Computed values

## diffusion of the pair of substitutional Sb and a vacancy on Si sites along the Σ5 (310)[001] symmetric tilt grain boundary in fluorite NiSi2
DFT-r2SCAN results
remark: not checked against measurements; a lower path may exist
ΔE_m ([001]): 1.89 eV
ΔE_m ([1-30]): 2.13 eV
minimum migration barrier over directions, relative to the bulk value: 0.30 eV
migration barrier in the easiest direction minus the bulk's, plus the segregation energy: -0.41 eV

## TiSi2 (Fddd), Ir migration by the interstitial mechanism, axes a < b < c
RPBE on r2SCAN geometries results
remark: not checked against measurements
activation energy for migration in three dimensions: 1.18 eV
solution energy at the highest saddle point, relative to bulk Ir: 2.75 eV

## hexagonal ZrB2 (P6/mmm), vacancy-mediated tantalum diffusion, substitutional on the Zr site, paired with V_Zr
DFT-r2SCAN results
remark: not checked against measurements; activation energies built on it missed their lab check
in-plane migration barrier, (001) plane: 6.94 eV
upper bound on the 3D migration barrier: 8.38 eV
highest transition-state energy among the impurity hops, referenced to the ground-state impurity–vacancy complex: 6.94 eV

## W (Im-3m), Ni migration by the vacancy mechanism, path: the lowest for long-range travel, on W's site, paired with a vacancy of W
RPBE results
migration barrier: 1.58 eV